{"formula": "(2×1) Ge(100) with one hydrogen atom chemisorbed on each atom of the surface dimers", "case": "etch step (*Ge)2(*GeH)Ge• + CH2F2(g) → (*Ge)2(*GeH)GeF + CH2F(g) (the dangling bond taking F from CH2F2), simulation cell of 1.28 nm²", "xc": "r2SCAN+rVV10", "length of the new Ge-F bond in the product [Å]": 1.77}